Computed values

r2SCAN+rVV10 gives monoclinic RbSbAs (C2/m) (spin-restricted) an energy of formation of -0.43 eV per atom.
r2SCAN gives rhombohedral AlNbMoO$_7$ (R3) an energy of formation of -2.65 eV per atom.
PBE gives Cs4SiSe4 (I-42m) a net moment of 0.00 μB per atom.
r2SCAN+U fit to orders predicts that tetragonal Co$_2$(PO$_4$)F (I4$_1$/amd) (transition: Néel) has a Curie-Weiss temperature by the fit to orders of -41 K, a magnon bandwidth by the fit to orders of 13 meV and a magnon speed by the fit to orders of 4.2 km/s. Experiment gives Co2(PO4)F (phase not stated) a Curie-Weiss temperature of -53 K (Curie-Weiss fit above about 100 K, magnetic susceptibility).
r2SCAN gives OsSbAs (P212121) a volume of 19.3 Å³ per atom.
r2SCAN+U gives orthorhombic CsFeCrO$_4$ (Pna2$_1$) a volume of 18.3 Å³ per atom.
r2SCAN+rVV10 gives orthorhombic Ca$_2$BrCl$_3$ (Pmn2$_1$) a density of 3.15 g/cm³ and a cohesive energy of 4.29 eV/atom.
r2SCAN predicts that monoclinic Li$_4$UZrN$_4$ (C2/m) has a volume of 10.9 Å³ per atom.